At the rev-vdW-DF2 level, a 2D sheet of monoclinic Ga4Se3S (space group Cm, no. 8) (layer count 1) (remark: doubtful) shows a hole eff. mass (directional harmonic avg.) of 3.010 m_0.